Simulation summary

compound; system; method; remark; infrared intensity I_⊥ (per cell, field perpendicular to the surface plane) [km/mol]
α-cristobalite SiO2(101) with a single-silanol density of 4.9 nm⁻²; band of the O-H stretch of OH bonded to Si (one mode per cell) at the reacting site before the step O-Hf(C5H5)(OH)2* + H2O → O-Hf(OH)3* + CpH (earlier: HfCp(NMe2)3 binds at O-H and loses NMe2 as HNMe2, then H2O replaces the grafted group's NMe2 with OH, releasing HNMe2 (twice)), 1.6 nm² supercell; GGA-PBEsol; not checked against measurements; 3.0